Simulation summary

Compound & Space group & System & Method & Remark & Result \\
\hline
SiC & P6$_{3}$mc & S_C at the C core of the Frank partial bounding an intrinsic stacking fault, 4H, 1/4[0001] Burgers vector, ⟨11-20⟩ line, (0001) fault, lowest core configuration found, one defect per 12.3 Å of dislocation line & dielectric-dependent r2SCAN hybrid on r2SCAN geometries & the same calculation in r2SCAN missed its lab check in Si & binding energy to the dislocation (positive = attractive) for a mid-gap Fermi level, charge state +1 at the core and +2 in the bulk 1.84 eV \\
N diffusion along the Σ5 (001) twist grain boundary in fcc Ir & - & - & RPBE & the same calculation in r2SCAN missed its lab check & total activation energy for diffusion along [310] 1.58 eV; total activation energy for diffusion along [-130] 1.58 eV; activation energy in the easiest direction minus the bulk value -0.43 eV; E$_{a}$,gb(min) − E$_{a}$,bulk + ΔE$_{seg}$ -1.91 eV \\
2H-MoS2 & P63/mmc & C on S's site next to W on Mo's site, 2H polytype, at the measured lattice, charge 0, Cs symmetry, atom: the defect's C, with 1 W and 2 Mo as neighbours & r²SCAN & - & largest wavenumber from the one-atom partial Hessian (rest of the lattice frozen) 636 cm⁻¹; Einstein-oscillator wavenumber ν̃_E for one atom vibrating along its second-stiffest axis in an otherwise rigid lattice 598 cm⁻¹; ν̃_E (softest axis, all other atoms fixed) 576 cm⁻¹ \\
amorphous multicomponent oxide with In, Ga and Zn cations in a mole ratio of 2:3:1 & - & In atom (bonded to 6 O; 3.92 Å from the defect) at an O vacancy holding one H (charge -1; as H on metal; the missing O was bonded to 1 In, 1 Ga and 2 Zn; nearest metals Zn at 1.8 Å, Zn at 1.9 Å, Ga at 2.1 Å, In at 2.4 Å and In at 3.4 Å) & r²SCAN & not checked against measurements; a learned potential made the glass; metals trap two of the electrons, and in HSE06 such forms are almost never as stable as charge +1; without the cell's charged background, about 0.2 eV higher per unit of positive charge; with the core hole its sign may differ & initial-state In 1s core-level shift (CLS) from the mean In binding energy in the defect-free film -0.20 eV; initial-state In 1s core-level binding energy shift relative to the same atom in the defect-free structure -0.13 eV \\
Ti substituting for Ru at the coincidence interface of RuAl(110) with Ta-terminated WC-type TaN(0001) & - & one solute atom per 1.51 nm², matched at 6:10 surface cells, rotated by 24.7°, TaN strained by 1.6% and -0.5% & r²SCAN & this method missed its lab check; an idealized interface, with no sites tried inside the TaN; its electronic state is unsure; the host has moments that may be an artifact; the conductor would break within itself first & change in Griffith work of interfacial separation per solute atom (Rice-Wang, negative if embrittling), solute on the RuAl fracture surface -0.99 eV; change in Griffith work of interfacial separation due to the solute, per unit area, solute on the RuAl free surface after cleavage -0.11 J m⁻² \\
an O vacancy near the interface of amorphous SiO2 on rutile SnO2(101) & - & 1.9 Å into the rutile SnO2 from interface 1, total charge +1, reaction: H in the O vacancy → the vacancy + H on a nearby anion & HSE06 + transition-state theory with a kT/h prefactor & one path at one site in one model; a route with other bond changes is lower; not checked against measurements & log10 of the ZPE-corrected forward rate constant in s⁻¹ at 125 °C -12.7; log10 of the ZPE-corrected forward rate constant in s⁻¹ at 400 °C -2.0; log10(k$_{reverse}$ [s⁻¹]) at 125 °C, incl. ZPE -14.4; log10(k$_{reverse}$ [s⁻¹]) at 400 °C, incl. ZPE -3.0 \\
gallium zinc oxide (amorphous, 5 Ga per 1 Zn) & - & Ga atom (bonded to 5 O; 3.15 Å from the defect) at interstitial H (charge -1; as H on metal; nearest metals Ga at 1.6 Å, Ga at 1.7 Å, Ga at 2.8 Å, Ga at 3.0 Å and Ga at 3.1 Å) & r²SCAN & not checked against measurements; a learned potential made the glass; usually not the lowest form at this charge; without the cell's charged background, about 0.2 eV higher per unit of positive charge; with the core hole its sign may differ & initial-state Ga 1s core-level shift (CLS) from the mean Ga binding energy in the defect-free film 0.00 eV; initial-state Ga 1s core-level binding energy shift relative to the same atom in the defect-free structure -0.07 eV \\
reactant complex of the gas-phase abstraction Ru(acac)2(CO)2 + CH3 → Ru(CH3C(O)CHC(CH2)O)(acac)(CO)2 + CH4 & - & doublet; acac: acetylacetonate & PW6B95-D3(BJ)//ωB97X-D3(BJ) & not checked against measurements & enthalpy relative to the separated reactants at 298 K -6.5 kJ/mol \\
amorphous multicomponent oxide with In, Ga and Zn cations in a mole ratio of 1:3:6 & - & O atom (bonded to 1 In, 1 Ga and 1 Zn; 3.14 Å from the defect) at an O vacancy with one H 2.4 Å away (charge -1; as H on metal; the missing O was bonded to 2 In, 1 Ga and 1 Zn; the metals nearest to the vacant site are In at 1.7 Å, Ga at 1.9 Å, Zn at 2.3 Å, In at 2.6 Å and Zn at 3.4 Å) & r²SCAN & such values missed their lab check; a learned potential made the glass; it may ionize in a larger cell; metals trap two of the electrons, and in HSE06 such forms are almost never as stable as charge +1 & C_Q(¹⁷O) 6.13 MHz; η (EFG) 0.51 \\
oxygen interstitial close to the amorphous HfO$_{2}$/amorphous In$_{2}$O$_{3}$ interface & - & 0.3 Å from interface 2 on the a-HfO$_{2}$ side, q = +2: 1 Hf + 2 O neighbours, q = -2: 3 Hf neighbours, E$_{F}$ = E$_{VBM}$(a-In$_{2}$O$_{3}$), O$_{2}$ molecule as reference & HSE06 & one site in one model; includes a wider rearrangement of the stack; its depth differs with its charge; not checked against measurements & ΔH$_{f}$ (q = -2) 4.23 eV \\
clean amorphous InGaZnO$_{4}$ surface & - & etch step *In + *OH + HCl(g) → *In-Cl + H2O(g) (HCl turning OH into H2O, with its Cl going to In; once the site has reacted with 1 HCl), 1.16 nm² surface cell & rev-vdW-DF2//r2SCAN+rVV10 & not checked against measurements; one patch of a glass that a learned potential made; other bonds change too; the path doesn't form the gaseous product; the reference surface relaxed to a lower form & reverse activation barrier relative to the adsorbed products 1.10 eV \\
bare monoclinic HfO2(-111) & - & band of the Si-O stretch of O bonded to two Hf and Si (mixed with the symmetric N-C stretch of CH3 bonded to N; one mode per cell) at the reacting site after the step SiMe2(NMe2)2 → SiMe2(NMe2)* + NMe2*, 1.3 nm² cell & rev-vdW-DF2 & the product may have lower forms & ⟨d⟩ of the stretching bonds 1.645 Å \\
MgZnO$_{2}$ & Pmc2$_{1}$ & Re-on-Mg substitution, ordered alloy & DD-RSH-CAM & - & shortest Re–O bond length, q = +1 1.91 Å; off-centre displacement of the Re atom at charge +1 0.34 Å; shortest Re–O bond length, q = 0 1.83 Å; off-centre displacement of the Re atom at charge 0 0.44 Å; shortest Re–O bond length, q = -1 1.82 Å; off-centre displacement of the Re atom at charge -1 0.48 Å \\
β-Si$_{3}$N$_{4}$(0001) slab terminated by 6.0 NH$_{2}$ and 6.0 NH per square nanometer of surface & - & N atom (in a molecule with no bond to the surface; bonded to 2 C and Zr; accepting an H bond from N; one of 3 alike) of intact adsorbed ZrCp(NMe2)3, at a coverage of 0.67/nm² & PBEsol ΔSCF on r2SCAN+rVV10 geometries & not checked against measurements & N 1s core-level shift (CLS) vs. gas-phase CpZr(NMe2)3 N bonded to 2 C and Zr, mean of 3 alike atoms -0.59 eV \\
unmodified copper (110) & - & ordered monolayer of the thiol C4H10S (R-SH → RS* + ½ H2, R = butyl), 4.46 molecules/nm², 2 per cell & rev-vdW-DF2 & this kind of calculation missed its lab check; without the metal adatoms that real thiolates bind & z$_{max}$(molecules) − z$_{max}$(uncoated surface), excluding H atoms 5.6 Å \\
amorphous In-Zn oxide (In:Zn = 1:3) & - & Zn atom (bonded to 4 O; 3.33 Å from the defect) at interstitial H (charge -1; as a hydroxyl; nearest metals Zn at 2.5 Å, In at 2.5 Å, Zn at 2.6 Å, In at 2.7 Å and Zn at 2.7 Å) & r²SCAN & not checked against measurements; a learned potential made the glass; it may ionize in a larger cell; metals trap two of the electrons, and in HSE06 such forms are almost never as stable as charge +1; without the cell's charged background, about 0.2 eV higher per unit of positive charge; with the core hole its sign may differ & initial-state Zn 1s core-level shift (CLS) from the mean Zn binding energy in the defect-free film -0.12 eV; initial-state Zn 1s core-level binding energy shift relative to the same atom in the defect-free structure -0.06 eV \\
Pd$_{2}$Si & P-62m & W diffusion by exchange with a vacancy, substitutional on the Pd site, paired with a Pd vacancy, chemical potentials limited by the elemental phases or spontaneous vacancy formation, competing compounds neglected & RPBE on r2SCAN geometries & the same calculation in r2SCAN missed its lab check; diffusion in real samples may be far faster & E$_{a}$ for diffusion, equilibrium c$_{v}$, Pd-rich 2.73 eV; E$_{a}$ for diffusion, equilibrium c$_{v}$, Si-rich 1.74 eV \\
baddeleyite (ZrO$_{2}$) & - & vacancy-Y pair ($\mathrm{V_{O}}$–$\mathrm{Y_{Zr}}$), q = 0, S = 1/2, 3-fold coordinated O site with a mean Zr–O distance of 2.09 Å, approximate C1 symmetry & DD-PBE0 on HSE06 geometries & - & spin population summed over all O atoms 0.30 electrons; spin population summed over all Y atoms 0.14 electrons; spin population summed over all Zr atoms 0.55 electrons \\
reaction Si2H6* → 2 SiH3* on Si-terminated tetragonal WSi2(112) precovered with 14.5 Si per nm² & - & surface cell area 1.24 nm² & harmonic transition-state theory on optB88-vdW//rev-vdW-DF2 & the same calculation in rev-vdW-DF2 missed its lab check on clean surfaces' barriers; the layer rearranges into a lower form than its reference; the search may have missed a lower arrangement of the layer & log10 γ at 300 °C, γ = reaction probability per gas-surface collision -7.7 \\
indium gallium oxide (amorphous, 2 In per 1 Ga) & - & mean spectrum of 8 random O atoms, melt-quench model no. 8, without defects, 1 eV smearing, energy calibration from the experimental ZnO peak position & LAK with a full core hole on r2SCAN geometries & such values missed their lab check; a learned potential made the glass & rising-edge energy at 0.25 Mb in the O K-edge absorption spectrum 532.06 eV; normalized first moment of the O K-edge XAS spectrum over 528–548 eV 538.40 eV; X-ray energy at which the O K-edge absorption has its only peak 534.2 eV \\
the reaction Rh(CH2CHCH2)(CO)2* → Rh(CO)2* + CH2CHCH2* on Si-terminated MnP-type RhSi(011) (axes b < a < c) precovered with 7.6 I per nm² & - & 1.58 nm² cell & harmonic transition-state theory on rev-vdW-DF2 & this method missed its lab check on clean surfaces' barriers; an adsorbed state may be short-lived; the surface itself rearranges; the layer rearranges into a higher form than its reference, and a lower one may exist; only an estimate, as no saddle converged; may be too fast, as any rise to the separated fragments isn't counted & log10(k$_{1}$/s⁻¹), forward step, T = 200 °C -14.8; log10(k$_{1}$/s⁻¹), forward step, T = 300 °C -10.5; log10(k$_{1}$/s⁻¹), forward step, T = 400 °C -7.5 \\
AuAl$_{2}$ & Fm-3m & S diffusing interstitially, resting state: S_Au + kicked-out Au & r2SCAN + harmonic transition-state theory & not checked against measurements; the lowest interstitial has a host atom off its site, which may take a high barrier to reach; in the undisturbed crystal it would dissolve less, bind to vacancies more strongly and perhaps move faster; most of the impurity would be trapped at vacancies, so a measured diffusivity would be lower & log₁₀[D(100 °C)/(m² s⁻¹)] -16.9; log₁₀[D(400 °C)/(m² s⁻¹)] -12.0; log₁₀[D(800 °C)/(m² s⁻¹)] -9.7; Arrhenius activation energy E$_{a}$ of diffusion at 400 °C 0.82 eV; log10 D$_{0}$ (D$_{0}$ in m²/s, T = 400 °C) -5.8 \\
cleavage of AlH(CH$_{3}$)$_{2}$* into Al(CH$_{3}$)$_{2}$* and H* on NiAl(110) with Al/Ni termination and 3.0 preadsorbed EtCp per nm² & - & surface cell area 1.64 nm² & RPBE//rev-vdW-DF2 & the layer rearranges into a higher form than its reference, and a lower one may exist & activation barrier relative to the adsorbed reactant 0.16 eV; E$_{TS}$ − E(separately adsorbed products) 0.22 eV \\
reaction of adsorbed Zn(C$_{2}$H$_{5}$)$_{2}$ with adsorbed WCl$_{5}$ to form adsorbed Zn(C$_{2}$H$_{5}$)$_{2}$Cl and WCl$_{4}$ on W(110) & - & - & rev-vdW-DF2 & this method puts whole depositions too far uphill; a bond is so stretched that an adsorbate may be little more than its pieces & surface reaction energy ΔE, each adsorbate in its own cell 0.81 eV \\